Computed values

According to r2SCAN+rVV10, C8H10O8P2U (P21/c) has an isochoric specific heat capacity (298 K) of 0.597 J/(g K).
According to DFT-r2SCAN, GdYScSbO7 (Imma) has a one-dimensional r.m.s. amplitude of vibration of gadolinium atoms at 0 K of 0.033 Å, a one-dimensional r.m.s. amplitude of vibration of yttrium atoms at 0 K of 0.039 Å, a one-dimensional r.m.s. amplitude of vibration of scandium atoms at 0 K of 0.039 Å, a one-dimensional r.m.s. amplitude of vibration of antimony atoms at 0 K of 0.027 Å and a one-dimensional r.m.s. amplitude of vibration of oxygen atoms at 0 K of 0.055 Å.